Relaxed structures from a DFT study of an O vacancy near the interface of orthorhombic Hf0.5Zr0.5O2(100) on amorphous SiO2

They can include metastable forms and reference structures, such as a clean host or a free molecule. Learned potentials proposed many of the starting structures, and made any amorphous part.

A reaction's end (H2Hf25O173Si37Zr25, charge +2), relaxed in r2SCAN:
262
Lattice="11.3069 0 0 0.0483 11.343 0 0 0 25.8547" pbc="T T T"
O 11.171 10.273 0.031
O 2.861 5.999 0.135
O 6.733 1.051 0.171
O 4.938 7.644 0.194
O 7.257 8.823 0.237
O 9.301 1.873 0.284
O 0.332 6.764 0.301
O 4.857 4.083 0.425
O 2.436 10.907 0.354
Zr 2.427 1.83 0.935
Zr 9.115 4.102 0.932
Hf 1.083 4.962 0.926
Hf 3.544 9.276 1.007
Zr 11.29 8.594 1.16
Zr 4.638 5.837 1.255
Zr 6.834 10.668 1.26
Hf 10.464 0.603 1.428
Hf 5.915 2.753 1.367
Hf 8.227 7.378 1.377
O 8.801 10.724 1.742
O 4.255 1.562 1.773
O 10.922 3.671 1.826
O 6.588 6.174 1.851
O 1.857 8.429 1.871
O 7.7 3.298 2.439
O 5.318 10.068 2.391
O 0.94 1.074 2.461
O 2.041 3.391 2.458
O 9.916 7.907 2.54
O 8.903 5.589 2.571
O 4.167 7.897 2.625
O 3.234 5.566 2.657
O 11.045 10.216 2.682
O 6.489 1.001 2.769
O 0.718 6.106 2.927
O 7.488 8.665 2.945
O 5.306 3.976 3.037
O 3.009 10.709 3.03
O 9.795 1.601 3.121
Zr 4.589 0.48 3.596
Zr 0.276 2.836 3.606
Zr 7.068 5.085 3.632
Zr 2.431 7.313 3.584
Zr 9.275 9.68 3.691
Hf 5.651 8.57 3.923
Hf 7.958 1.796 4.025
Hf 3.448 4.056 4.008
Hf 10.318 6.282 3.987
Hf 1.256 10.874 3.968
O 3.518 1.965 4.474
O 10.351 4.227 4.521
O 5.822 6.506 4.464
O 1.262 8.781 4.496
O 8.117 11.081 4.537
O 0.527 1.269 5.041
O 9.597 8.073 5.038
O 5.083 10.318 5.019
O 7.309 3.538 5.081
O 2.776 5.797 5.123
O 1.699 3.54 5.249
O 8.478 5.809 5.196
O 3.949 8.072 5.24
O 10.72 10.371 5.278
O 6.234 1.267 5.408
O 6.986 8.789 5.634
O 0.201 6.504 5.717
O 2.482 11.068 5.727
O 9.196 2.007 5.775
O 4.695 4.221 5.753
Zr 4.595 6.327 6.248
Zr 0.105 8.617 6.246
Zr 2.344 1.788 6.277
Zr 9.126 4.068 6.278
Zr 6.885 10.831 6.271
Hf 8.166 7.409 6.541
Hf 10.395 0.623 6.596
Hf 1.393 5.128 6.638
Hf 3.669 9.664 6.575
Hf 5.873 2.848 6.692
O 6.455 6.223 7.105
O 1.95 8.547 7.135
O 4.16 1.708 7.213
O 10.977 3.974 7.18
O 8.693 10.862 7.21
O 0.844 1.135 7.615
O 9.923 7.949 7.626
O 3.173 5.652 7.717
O 5.413 10.218 7.652
O 7.647 3.412 7.753
O 8.819 5.681 7.813
O 4.309 7.962 7.836
O 11.064 10.218 7.843
O 2.027 3.4 7.971
O 6.508 1.16 8.127
O 7.545 8.564 8.238
O 0.802 6.278 8.352
O 3.086 10.795 8.399
O 9.79 1.752 8.472
O 5.264 3.968 8.48
Zr 0.195 2.895 8.946
Zr 6.966 5.225 8.863
Zr 2.54 7.461 8.872
Zr 9.234 9.732 8.875
Zr 4.72 0.583 9.002
Hf 10.262 6.414 9.129
Hf 1.224 10.874 9.138
Hf 5.734 8.68 9.21
Hf 3.434 4.102 9.323
Hf 7.968 1.896 9.39
O 5.694 6.577 9.693
O 1.302 8.84 9.695
O 10.328 4.372 9.825
O 3.618 2.046 9.971
O 8.393 11.282 10.044
O 0.708 1.259 10.14
O 9.699 8.143 10.201
O 2.775 5.869 10.315
O 5.267 10.401 10.281
O 8.431 5.979 10.366
O 10.782 10.404 10.387
O 7.273 3.688 10.453
O 3.936 8.229 10.523
O 1.656 3.598 10.669
O 7.248 8.946 10.717
O 6.298 1.355 10.897
O 0.057 6.572 11.007
O 9.212 2.275 11.192
O 4.639 4.312 11.234
O 2.492 11.046 11.202
Zr 2.28 1.715 11.517
Zr 9.091 4.315 11.482
Zr 4.48 6.477 11.484
Zr 0.181 8.688 11.453
Hf 10.065 0.472 11.674
Hf 8.358 7.567 11.743
Zr 6.907 10.695 11.735
Hf 1.295 5.345 11.899
Hf 5.945 3.026 11.962
O 6.438 6.631 12.134
O 1.901 8.331 12.287
Hf 3.429 9.579 12.289
O 10.895 4.083 12.525
O 0.366 1.557 12.612
O 8.499 11.318 12.668
O 3.996 1.72 12.836
O 9.904 8.252 12.885
O 10.976 10.404 12.949
O 3.084 5.894 12.973
O 8.801 5.875 12.97
O 4.656 7.994 13.146
O 5.178 10.748 13.076
O 7.244 8.758 13.232
O 7.22 4.031 13.257
Si 0.261 2.935 13.427
O 1.861 3.425 13.39
Si 6.182 7.59 13.481
O 6.292 1.636 13.689
O 0.782 6.1 13.721
Si 4.857 0.787 13.874
Si 10.346 9.355 14.031
H 4.292 3.785 14.105
Si 7.763 5.341 14.124
O 2.715 10.093 14.104
H 6.961 1.747 14.374
Si 2.227 6.328 14.371
O 6.626 6.465 14.588
Si 2.94 3.717 14.661
O 10.909 2.715 14.832
O 0.348 8.835 14.801
O 2.611 7.671 15.143
Si 1.912 9.142 15.14
O 9.191 9.629 15.128
O 2.578 5.096 15.387
O 4.574 0.788 15.466
O 8.592 5.042 15.467
O 2.67 2.453 15.625
O 0.235 0.336 15.948
Si 10.926 1.803 16.175
O 9.489 7.383 16.419
Si 3.933 1.912 16.489
O 9.365 1.63 16.552
O 4.897 3.232 16.602
Si 9.203 8.97 16.637
Si 9.338 5.803 16.715
O 1.82 9.734 16.655
O 10.724 5.027 17.016
Si 0.516 10.569 17.14
O 0.422 2.65 17.287
O 7.36 3.077 17.295
O 7.778 9.172 17.43
O 10.462 9.689 17.38
Si 5.936 3.628 17.8
Si 8.587 2.201 17.853
O 3.562 1.424 17.973
Si 10.991 3.84 18.106
O 8.55 5.594 18.087
O 6.019 5.2 18.179
O 0.764 0.061 18.49
O 8.011 0.954 18.679
O 9.627 3.137 18.678
Si 7.056 8.936 18.905
Si 7.283 5.837 19.027
O 5.486 2.77 19.085
O 5.44 9.074 19.169
O 0.599 4.348 19.305
O 7.3 7.406 19.32
Si 4.197 1.858 19.429
O 1.234 6.917 19.66
O 7.768 9.976 19.911
Si 8.411 0.084 19.983
O 0.547 9.406 20.031
Si 0.286 10.982 19.966
O 10.037 11.278 20.076
O 4.7 0.54 20.177
Si 1.114 5.45 20.343
O 7.43 5.051 20.421
O 3.06 8.724 20.396
O 3.242 2.656 20.471
Si 1.517 8.25 20.547
Si 4.665 8.788 20.594
O 2.581 5.108 20.896
O 0.972 0.458 21.128
O 5.034 4.395 21.213
O 7.944 0.905 21.264
O 5.179 7.43 21.321
Si 3.523 3.944 21.455
O 0.138 5.534 21.636
Si 6.544 4.616 21.703
O 5.046 9.913 21.703
Si 4.673 0.139 21.754
O 1.029 7.956 22.071
O 7.158 3.25 22.279
O 3.239 0.391 22.392
Si 7.204 1.656 22.448
Si 1.67 0.653 22.556
O 5.728 1.02 22.6
O 6.486 5.772 22.837
Si 0.422 6.629 22.802
Si 5.452 7.022 22.868
O 3.34 3.726 23.056
O 1.388 2.134 23.15
O 4.072 6.686 23.628
O 10.377 6.766 23.669
O 6.166 8.222 23.718
O 1.188 10.922 23.662
O 8.085 1.398 23.787
O 1.589 6.209 23.828
Si 2.494 2.854 24.128
Si 2.804 6.932 24.632
O 3.307 1.736 24.955
O 2.635 8.461 25.146
Si 5.881 8.672 25.222
Si 1.122 11.099 25.248
Si 7.921 1.892 25.286
Si 10.18 6.43 25.252
O 1.859 3.573 25.494
O 10.679 4.78 25.512
O 5.207 10.095 25.616
O 7.424 3.392 25.656
O 0.588 1.224 25.788
O 8.633 5.882 25.806
O 9.676 7.977 25.846

A reaction's end (H2Hf25O173Si37Zr25, charge +2), relaxed in r2SCAN:
262
Lattice="11.3069 0 0 0.0483 11.343 0 0 0 25.8547" pbc="T T T"
O 9.676 8 0.012
O 11.192 10.281 0.018
O 6.749 1.06 0.11
O 2.865 6.015 0.164
O 4.935 7.652 0.211
O 9.314 1.872 0.257
O 0.326 6.775 0.326
O 7.253 8.831 0.25
O 4.877 4.107 0.401
O 2.451 10.928 0.37
Zr 2.436 1.842 0.935
Zr 9.115 4.112 0.92
Hf 1.082 4.966 0.918
Hf 3.556 9.304 1.05
Zr 11.299 8.614 1.17
Zr 6.841 10.698 1.239
Hf 5.928 2.765 1.332
Zr 4.646 5.841 1.272
Hf 10.472 0.61 1.414
Hf 8.232 7.397 1.397
O 8.806 10.725 1.729
O 4.269 1.577 1.76
O 10.921 3.678 1.813
O 6.591 6.192 1.856
O 1.862 8.443 1.887
O 7.7 3.316 2.411
O 2.04 3.411 2.442
O 5.342 10.082 2.395
O 0.946 1.087 2.453
O 8.903 5.602 2.576
O 4.17 7.918 2.647
O 9.929 7.92 2.555
O 6.508 1.018 2.72
O 3.245 5.581 2.678
O 11.049 10.232 2.676
O 0.72 6.106 2.941
O 5.304 3.989 3.014
O 7.5 8.653 2.977
O 3.025 10.715 3.024
O 9.797 1.612 3.101
Zr 4.618 0.503 3.594
Zr 0.276 2.847 3.596
Zr 7.062 5.103 3.63
Zr 2.43 7.317 3.597
Zr 9.278 9.691 3.7
Hf 5.657 8.581 3.941
Hf 7.963 1.808 3.998
Hf 3.443 4.062 4.011
Hf 10.316 6.292 3.994
Hf 1.268 10.878 3.961
O 3.495 1.966 4.452
O 10.341 4.228 4.513
O 5.82 6.516 4.473
O 1.258 8.786 4.503
O 8.099 11.094 4.519
O 0.519 1.274 5.031
O 5.073 10.328 5.019
O 7.311 3.545 5.058
O 2.761 5.803 5.139
O 9.587 8.083 5.053
O 8.472 5.822 5.209
O 6.184 1.29 5.322
O 1.692 3.544 5.251
O 3.947 8.075 5.256
O 10.72 10.374 5.262
O 4.693 4.238 5.735
O 0.185 6.503 5.73
O 6.972 8.801 5.674
O 2.469 11.066 5.726
O 9.177 2.002 5.763
Zr 0.096 8.619 6.249
Zr 2.319 1.784 6.272
Zr 9.125 4.074 6.272
Zr 4.572 6.338 6.261
Zr 6.865 10.874 6.262
Hf 10.39 0.619 6.583
Hf 5.872 2.859 6.644
Hf 8.146 7.419 6.562
Hf 3.655 9.662 6.591
Hf 1.375 5.126 6.658
O 6.433 6.231 7.112
O 1.941 8.524 7.141
O 4.15 1.724 7.18
O 10.965 3.958 7.177
O 8.695 10.821 7.175
O 0.834 1.133 7.618
O 9.906 7.952 7.644
O 5.405 10.216 7.641
O 7.628 3.424 7.722
O 3.161 5.639 7.733
O 8.799 5.68 7.821
O 11.073 10.21 7.819
O 4.287 7.965 7.869
O 6.544 1.132 7.971
O 2.006 3.392 7.99
O 7.527 8.536 8.337
O 9.784 1.731 8.433
O 0.77 6.259 8.37
O 3.065 10.803 8.387
O 5.241 3.93 8.475
Zr 4.742 0.609 8.929
Zr 6.94 5.238 8.864
Zr 2.517 7.435 8.884
Zr 9.246 9.722 8.858
Zr 0.178 2.878 8.957
Hf 1.216 10.846 9.149
Hf 10.215 6.414 9.159
Hf 7.962 1.9 9.3
Hf 3.427 4.055 9.345
Hf 5.707 8.679 9.266
O 5.648 6.55 9.717
O 1.261 8.8 9.687
O 10.286 4.344 9.82
O 3.531 1.975 9.971
O 8.329 11.268 9.992
O 0.642 1.219 10.16
O 9.621 8.146 10.241
O 5.192 10.439 10.221
O 2.744 5.824 10.336
O 7.276 3.687 10.393
O 8.379 5.987 10.377
O 10.735 10.369 10.351
O 6.204 1.407 10.611
O 3.912 8.197 10.575
O 1.578 3.559 10.713
O 7.025 8.947 10.938
O 11.308 6.526 11.017
O 9.127 2.213 11.159
O 4.601 4.224 11.232
O 2.368 10.91 11.226
Zr 0.135 8.652 11.449
Zr 2.242 1.606 11.508
Zr 9.015 4.311 11.465
Zr 4.451 6.417 11.51
Hf 9.942 0.386 11.636
Zr 6.745 10.905 11.677
Hf 8.254 7.575 11.827
Hf 6.017 2.994 11.913
Hf 1.276 5.32 11.88
O 6.383 6.437 12.174
O 1.842 8.16 12.29
Hf 3.36 9.461 12.334
O 10.765 4.044 12.575
O 8.454 11.074 12.61
O 0.154 1.446 12.707
O 9.893 8.181 12.896
O 10.981 10.317 12.915
O 3.654 1.471 12.966
O 3.065 5.753 13.034
O 8.777 5.846 12.974
O 5.074 10.575 13.049
O 6.193 1.407 13.2
O 7.411 3.868 13.191
O 4.63 7.822 13.212
Si 0.185 2.878 13.327
O 1.798 3.331 13.346
O 7.296 8.375 13.518
H 4.546 3.943 13.641
Si 6.128 7.315 13.587
Si 4.844 0.7 13.766
O 0.741 5.933 13.757
Si 10.332 9.295 14.015
H 5.072 3.745 14.14
Si 7.808 5.194 14.121
O 2.681 9.891 14.172
Si 2.187 6.149 14.402
O 6.504 6.085 14.624
O 0.301 8.739 14.826
O 0.242 2.869 15.014
Si 1.945 3.427 15.01
O 9.204 9.646 15.12
O 2.528 7.466 15.239
Si 1.864 8.962 15.197
O 4.742 0.818 15.391
O 8.705 4.98 15.447
O 2.393 4.869 15.459
O 2.661 2.22 15.696
O 0.288 0.333 16.013
Si 11.094 1.812 16.314
Si 4.071 1.872 16.435
O 9.501 1.863 16.409
O 9.491 7.373 16.398
O 4.908 3.27 16.553
Si 9.18 8.962 16.608
Si 9.377 5.793 16.698
O 1.769 9.602 16.701
O 10.773 5.017 17.034
O 7.387 3.107 17.221
Si 0.511 10.498 17.175
O 0.533 2.675 17.445
O 7.753 9.157 17.391
O 10.42 9.687 17.392
Si 8.628 2.251 17.748
Si 5.965 3.663 17.74
O 3.725 1.375 17.931
O 6.058 5.231 18.136
O 8.588 5.595 18.074
Si 10.998 3.879 18.183
O 0.761 0.022 18.506
O 8.151 0.921 18.503
O 9.63 3.142 18.668
Si 7.054 8.953 18.879
O 5.564 2.804 19.04
Si 7.312 5.859 19.006
O 5.442 9.076 19.17
O 7.329 7.428 19.304
Si 4.293 1.867 19.393
O 0.56 4.393 19.393
O 1.267 6.939 19.706
O 7.768 10.032 19.846
Si 8.428 0.134 19.901
Si 0.284 10.981 19.997
O 0.517 9.401 20.069
O 10.042 11.312 20.118
O 4.806 0.577 20.179
O 3.301 2.671 20.401
O 7.451 5.079 20.404
Si 1.13 5.486 20.409
O 3.061 8.787 20.404
Si 1.532 8.281 20.584
Si 4.67 8.814 20.6
O 2.594 5.098 20.92
O 0.998 0.46 21.134
O 7.898 1.03 21.112
O 5.058 4.415 21.179
O 5.157 7.45 21.331
Si 3.559 3.933 21.432
Si 6.561 4.65 21.687
O 0.152 5.578 21.691
O 5.072 9.937 21.701
Si 4.724 0.167 21.751
O 1.071 7.99 22.115
O 7.172 3.293 22.281
O 3.28 0.442 22.355
Si 7.239 1.696 22.401
Si 1.709 0.669 22.555
O 5.784 1.027 22.612
O 6.49 5.803 22.822
Si 0.439 6.676 22.85
Si 5.445 7.042 22.878
O 3.39 3.696 23.03
O 1.41 2.15 23.14
O 4.074 6.694 23.648
O 8.145 1.421 23.725
O 10.385 6.822 23.695
O 6.158 8.239 23.73
O 1.249 10.932 23.662
O 1.597 6.231 23.87
Si 2.521 2.863 24.121
Si 2.818 6.957 24.667
O 3.321 1.741 24.952
Si 7.948 1.9 25.235
O 2.641 8.485 25.172
Si 5.875 8.679 25.239
Si 1.149 11.108 25.248
Si 10.179 6.455 25.271
O 1.879 3.591 25.476
O 10.68 4.799 25.5
O 7.448 3.399 25.614
O 5.205 10.106 25.626
O 0.604 1.234 25.776
O 8.636 5.902 25.815

A reaction's end (H2Hf25O173Si37Zr25, charge +2), relaxed in r2SCAN:
262
Lattice="11.3069 0 0 0.0483 11.343 0 0 0 25.8547" pbc="T T T"
O 11.175 10.267 0.025
O 2.864 5.996 0.135
O 6.735 1.054 0.168
O 4.942 7.642 0.195
O 7.26 8.821 0.239
O 9.304 1.881 0.304
O 0.337 6.763 0.3
O 4.854 4.079 0.425
O 2.439 10.902 0.354
Zr 2.429 1.823 0.937
Zr 9.12 4.104 0.937
Hf 1.087 4.962 0.928
Hf 3.548 9.27 1.005
Zr 11.294 8.591 1.158
Zr 4.639 5.834 1.254
Zr 6.834 10.669 1.254
Hf 10.47 0.595 1.424
Hf 5.915 2.753 1.366
Hf 8.23 7.376 1.376
O 8.802 10.717 1.74
O 4.258 1.559 1.776
O 10.929 3.672 1.829
O 6.592 6.165 1.845
O 1.862 8.426 1.87
O 7.702 3.296 2.438
O 5.328 10.064 2.395
O 0.943 1.066 2.456
O 2.045 3.382 2.465
O 9.92 7.903 2.538
O 8.907 5.588 2.57
O 4.173 7.893 2.624
O 3.235 5.559 2.655
O 11.048 10.21 2.678
O 6.494 0.997 2.76
O 0.722 6.104 2.926
O 5.306 3.971 3.037
O 7.492 8.65 2.953
O 3.017 10.703 3.029
O 9.8 1.595 3.116
Zr 4.599 0.477 3.597
Zr 0.278 2.828 3.604
Zr 7.068 5.083 3.628
Zr 2.437 7.308 3.58
Zr 9.275 9.675 3.69
Hf 5.654 8.567 3.928
Hf 7.962 1.792 4.013
Hf 3.447 4.047 4.005
Hf 10.322 6.278 3.984
Hf 1.262 10.863 3.962
O 3.52 1.955 4.478
O 10.353 4.223 4.513
O 5.82 6.502 4.46
O 1.264 8.771 4.495
O 8.115 11.076 4.537
O 0.53 1.257 5.032
O 9.599 8.065 5.037
O 5.082 10.314 5.029
O 7.311 3.532 5.067
O 2.777 5.789 5.121
O 8.477 5.804 5.19
O 3.948 8.066 5.241
O 1.704 3.527 5.255
O 10.722 10.358 5.268
O 6.217 1.267 5.384
O 6.985 8.787 5.644
O 0.205 6.494 5.718
O 2.483 11.053 5.725
O 9.196 1.999 5.76
O 4.693 4.216 5.753
Zr 4.592 6.321 6.247
Zr 0.107 8.605 6.241
Zr 2.341 1.769 6.277
Zr 9.122 4.062 6.262
Zr 6.878 10.841 6.269
Hf 8.165 7.404 6.538
Hf 10.394 0.61 6.579
Hf 1.402 5.118 6.635
Hf 3.67 9.654 6.584
Hf 5.867 2.842 6.677
O 6.454 6.208 7.091
O 1.952 8.538 7.144
O 4.156 1.703 7.229
O 10.983 3.963 7.16
O 8.689 10.843 7.207
O 0.841 1.115 7.598
O 9.922 7.939 7.624
O 7.634 3.41 7.715
O 3.18 5.631 7.72
O 5.422 10.201 7.672
O 8.829 5.669 7.805
O 4.308 7.947 7.838
O 11.05 10.197 7.827
O 2.027 3.385 7.989
O 6.524 1.135 8.074
O 7.541 8.522 8.258
O 9.787 1.762 8.424
O 0.809 6.254 8.352
O 3.088 10.791 8.39
O 5.262 3.936 8.505
Zr 6.977 5.229 8.849
Zr 0.168 2.909 8.914
Zr 2.545 7.417 8.877
Zr 9.225 9.717 8.876
Zr 4.739 0.581 8.998
Hf 10.266 6.417 9.128
Hf 1.218 10.813 9.108
Hf 5.722 8.662 9.223
Hf 7.978 1.901 9.338
Hf 3.438 4.044 9.35
O 5.686 6.55 9.694
O 1.28 8.79 9.674
O 10.343 4.381 9.806
O 3.586 1.991 10.015
O 8.414 11.294 10.037
O 0.63 1.218 10.09
O 9.707 8.14 10.203
O 2.79 5.808 10.334
O 5.195 10.381 10.306
O 7.354 3.7 10.365
O 8.433 6.001 10.358
O 10.773 10.382 10.383
O 3.929 8.178 10.524
O 1.621 3.562 10.7
O 7.237 8.986 10.716
O 6.291 1.357 10.787
O 0.064 6.56 11.017
O 2.4 10.956 11.145
O 9.203 2.285 11.164
O 4.664 4.235 11.313
Zr 2.104 1.619 11.424
Zr 9.103 4.35 11.477
Zr 4.484 6.428 11.502
Zr 0.186 8.689 11.457
Hf 9.992 0.461 11.652
Hf 8.356 7.598 11.739
Zr 6.858 10.737 11.724
Hf 6.119 3.043 11.93
Hf 1.28 5.33 11.933
O 6.448 6.611 12.118
O 1.91 8.297 12.278
Hf 3.433 9.549 12.257
O 10.865 4.103 12.548
O 0.285 1.584 12.59
O 8.437 11.338 12.668
O 9.902 8.301 12.87
O 3.085 5.858 13.007
O 8.865 5.956 12.962
O 10.957 10.45 12.952
O 3.464 1.418 13.14
O 4.66 7.957 13.14
O 5.151 10.748 13.075
O 7.428 4.047 13.163
O 7.238 8.734 13.24
H 3.585 2.365 13.367
O 5.913 1.833 13.509
Si 0.171 2.927 13.461
O 1.742 3.454 13.541
Si 6.19 7.554 13.477
O 0.783 6.115 13.743
Si 4.829 0.745 13.942
Si 10.346 9.39 14.031
H 4.092 3.636 14.12
Si 7.855 5.355 14.103
O 2.725 10.076 14.069
Si 2.23 6.339 14.388
O 6.652 6.411 14.563
O 10.77 2.666 14.835
Si 2.792 3.716 14.826
O 0.356 8.851 14.775
O 2.624 7.686 15.141
Si 1.919 9.152 15.12
O 9.197 9.646 15.137
O 4.573 0.758 15.539
O 2.56 5.146 15.472
O 8.663 5.054 15.453
O 2.617 2.437 15.774
O 0.214 0.336 15.95
Si 10.853 1.777 16.195
O 9.504 7.4 16.419
O 9.324 1.558 16.637
Si 3.942 1.89 16.552
O 4.865 3.243 16.63
Si 9.213 8.985 16.645
O 1.835 9.752 16.63
Si 9.357 5.823 16.723
O 10.739 5.056 17.056
Si 0.53 10.573 17.136
O 0.366 2.652 17.273
O 7.35 3.118 17.31
O 7.791 9.179 17.445
O 10.483 9.686 17.385
Si 5.921 3.658 17.806
Si 8.543 2.214 17.891
O 3.601 1.395 18.038
Si 10.969 3.84 18.122
O 8.532 5.616 18.071
O 5.999 5.235 18.177
O 0.808 0.047 18.489
O 9.599 3.158 18.694
O 7.928 1.009 18.754
Si 7.063 8.945 18.918
Si 7.273 5.85 19.024
O 5.488 2.819 19.109
O 5.445 9.085 19.183
O 0.599 4.324 19.318
O 7.303 7.415 19.34
Si 4.236 1.869 19.474
O 1.222 6.91 19.661
O 7.779 9.98 19.924
Si 8.407 0.096 19.998
O 0.53 9.406 20.046
Si 0.289 10.985 19.954
O 10.04 11.312 20
O 4.787 0.573 20.227
Si 1.108 5.442 20.344
O 7.424 5.044 20.408
O 3.054 8.719 20.384
O 3.255 2.647 20.506
Si 1.509 8.247 20.543
Si 4.659 8.787 20.599
O 2.575 5.104 20.901
O 0.957 0.457 21.134
O 5.026 4.412 21.232
O 7.989 0.862 21.328
O 5.173 7.426 21.323
Si 3.521 3.95 21.473
O 0.133 5.529 21.639
Si 6.547 4.61 21.696
O 5.025 9.903 21.72
Si 4.695 0.136 21.789
O 1.035 7.949 22.071
O 7.147 3.231 22.26
O 3.245 0.407 22.383
Si 7.221 1.642 22.472
Si 1.674 0.656 22.551
O 5.758 0.983 22.663
O 6.503 5.77 22.831
Si 0.425 6.625 22.801
Si 5.46 7.014 22.866
O 3.336 3.737 23.073
O 1.389 2.135 23.151
O 4.083 6.674 23.633
O 10.381 6.765 23.671
O 6.171 8.215 23.718
O 1.202 10.92 23.659
O 8.119 1.423 23.805
O 1.593 6.204 23.827
Si 2.492 2.852 24.134
Si 2.81 6.926 24.629
O 3.306 1.731 24.956
O 2.642 8.456 25.143
Si 5.885 8.667 25.22
Si 1.128 11.095 25.244
Si 7.929 1.901 25.3
Si 10.183 6.428 25.252
O 1.859 3.566 25.503
O 10.683 4.779 25.515
O 5.211 10.092 25.615
O 7.425 3.399 25.665
O 0.59 1.218 25.785
O 8.638 5.881 25.805
O 9.679 7.975 25.846
